DFT results

When calcite-type scandium orthoborate is calculated with NEVPT2, the Cr³⁺ ⁴T2 band energy is 1.92 eV and the ⁴A2→⁴T1(F) transition energy of Cr³⁺ is 2.92 eV.